Computed values

At the r2SCAN+rVV10 level, tin-doped ZrO2 in the polar Pca2_1 phase, Sn on 6.25% of cation sites ((001) film, 0% epitaxial strain, one Zr30Sn2O64 SQS supercell) shows a mean Bader charge on Sn atoms of 2.60 e, a mean Bader charge on Zr atoms of 2.69 e and a mean Bader charge on O atoms of -1.34 e.